crystal, symmetry, functional, theoretical band gap [eV]
tetragonal NbNi2, I4/mmm, HSEsol, 0.00